## luzonite Ga3AlAs4 in P-43m, Si on Al's site, an ordered alloy, in the growth that favours it most, with chemical potentials relative to the elements of -0.16 eV for Si and -1.16 eV for Al
r2SCAN with HSE06 band edges + a hydrogenic model with r2SCAN's band mass results
remark: not checked against measurements
formation energy with Fermi level at valence band top (charge 0): 1.16 eV

## GaAl3P4 in P-43m, Rh on Al's site, an ordered alloy, in the growth that favours it most, with chemical potentials relative to the elements of -1.3 eV for Rh and -1.03 eV for Al
r2SCAN with HSE06 band edges results
remark: not checked against measurements
formation energy with Fermi level at valence band top (charge +2): 1.48 eV
formation energy with Fermi level at valence band top (charge +1): 1.80 eV
formation energy with Fermi level at valence band top (charge 0): 2.72 eV
formation energy with Fermi level at valence band top (charge -1): 4.08 eV
formation energy with Fermi level at valence band top (charge -2): 6.41 eV
formation energy with Fermi level in mid gap: 2.72 eV

## stibnite Sb₂S₃, Tiᵢ defect, growth conditions chosen to minimise the dopant's formation energy, Ti chemical potential -3.5 eV referenced to the element
r2SCAN+rVV10 with HSE06 band edges results
remark: a lower state may be missing; not checked against measurements
formation energy with Fermi level at valence band top (charge +4): -2.02 eV
formation energy with Fermi level at valence band top (charge +3): -1.03 eV
formation energy with Fermi level at valence band top (charge +2): 0.32 eV
formation energy with Fermi level at valence band top (charge +1): 1.28 eV
formation energy with Fermi level at valence band top (charge -1): 3.97 eV
formation energy with Fermi level at valence band top (charge -4): 8.77 eV

## HfSiO₄ in I4₁/amd, No. 141, Bi_Si defect, at the chemical-potential limit giving the lowest formation energy, Δμ(Bi) = -1.72 eV, Δμ(Si) = -7.1 eV (elemental references)
r2SCAN with HSE06 band edges + a polaron self-interaction correction results
remark: not converged with the cell's size; not checked against measurements
formation energy with Fermi level at valence band top (charge 0): 4.70 eV

## MgZn₇Se₈ in F4̄3m, No. 216, P_Zn defect, ordered alloy, Wyckoff 24g, coordinated by 4 Se at an average distance of 2.46 Å, most favourable growth limit, chemical potentials relative to the elemental phases of 0 eV (P) and -1.35 eV (Zn)
r2SCAN with HSE06 band edges results
remark: not checked against measurements
formation energy with Fermi level at valence band top (charge +2): 0.61 eV
formation energy with Fermi level at valence band top (charge +1): 0.99 eV
formation energy with Fermi level at valence band top (charge 0): 2.59 eV
formation energy with Fermi level at valence band top (charge -1): 4.62 eV
formation energy with Fermi level in mid gap: 2.24 eV

## Al₇BN₈ in Cm, No. 8, Co_Al defect, ordered alloy, Wyckoff 4b, NN: 4 N, d_avg = 1.90 Å, growth limit of lowest defect formation energy, Δμ(Co) = 0 eV, Δμ(Al) = -2.23 eV vs. elements
r2SCAN with HSE06 band edges results
remark: the host itself is unstable; the chemical potentials are unsure; not checked against measurements
formation energy with Fermi level at valence band top (charge +2): -0.11 eV
formation energy with Fermi level at valence band top (charge +1): 1.04 eV
formation energy with Fermi level at valence band top (charge 0): 2.17 eV
formation energy with Fermi level at valence band top (charge -1): 4.51 eV
formation energy with Fermi level at valence band top (charge -2): 9.05 eV
formation energy with Fermi level in mid gap: 1.97 eV

## PbZrO₃ in Pbam, No. 55, Cᵢ defect, growth conditions chosen to minimise the dopant's formation energy, C chemical potential -0.09 eV referenced to the element
r2SCAN with HSE06 band edges results
remark: a lower state may be missing; not checked against measurements
formation energy with Fermi level at valence band top (charge +4): -5.45 eV
formation energy with Fermi level at valence band top (charge +3): -2.56 eV
formation energy with Fermi level at valence band top (charge +2): -0.36 eV
formation energy with Fermi level at valence band top (charge +1): 2.55 eV
formation energy with Fermi level at valence band top (charge 0): 4.62 eV
formation energy with Fermi level at valence band top (charge -1): 6.90 eV

## MgZn₃Se₄ in P4̄3m, No. 215, Na_Zn defect, alloy with ordered site occupancies, growth conditions best suited to forming the defect, μ_Na − μ_Na(elemental) = -1.96 eV, μ_Zn − μ_Zn(elemental) = -1.66 eV
r2SCAN with HSE06 band edges results
remark: not checked against measurements
formation energy with Fermi level at valence band top (charge +1): 1.87 eV
formation energy with Fermi level at valence band top (charge -1): 1.89 eV
formation energy with Fermi level in mid gap: 0.57 eV

## Zn₄SeS₃ in P4̄3m, No. 215, Ga_Zn defect, alloy with ordered site occupancies, growth conditions best suited to forming the defect, μ_Ga − μ_Ga(elemental) = -0.45 eV, μ_Zn − μ_Zn(elemental) = -0.77 eV
r2SCAN with HSE06 band edges results
remark: not checked against measurements
formation energy with Fermi level at valence band top (charge +1): -1.41 eV
formation energy with Fermi level at valence band top (charge -1): 4.18 eV
formation energy with Fermi level in mid gap: 0.11 eV

## MgAl2O4 spinel in Fd-3m, interstitial Pd, with the pure elements as reservoirs
HSE06 results
remark: a lower state may be missing; the guest may have taken a host atom's site; a hybrid suits this metal reservoir poorly; not checked against measurements
formation energy with Fermi level at valence band top (charge +4): -2.47 eV

## GaAl7N8 in Cm, Pd on Al's site, an ordered alloy, on the 2a site with 4 N neighbours at a mean 1.90 Å, in the growth that favours it most, with chemical potentials relative to the elements of -1.05 eV for Pd and -2.23 eV for Al
r2SCAN with HSE06 band edges results
remark: not checked against measurements
formation energy with Fermi level at valence band top (charge +2): 4.45 eV
formation energy with Fermi level at valence band top (charge +1): 4.88 eV
formation energy with Fermi level at valence band top (charge 0): 6.18 eV
formation energy with Fermi level at valence band top (charge -1): 8.87 eV
formation energy with Fermi level at valence band top (charge -2): 12.53 eV
formation energy with Fermi level in mid gap: 6.18 eV

## Si₂CN₄ in Aea2, No. 41, Hf_Si defect, μ_Hf − μ_Hf(elemental) = -4.51 eV, μ_Si − μ_Si(elemental) = -2.98 eV
r2SCAN with HSE06 band edges results
remark: the host itself is unstable; the chemical potentials are unsure; not converged with the cell's size; not checked against measurements
formation energy with Fermi level at valence band top (charge 0): 1.31 eV
formation energy with Fermi level at valence band top (charge -1): 6.25 eV
formation energy with Fermi level at valence band top (charge -2): 10.76 eV
formation energy with Fermi level in mid gap: 1.31 eV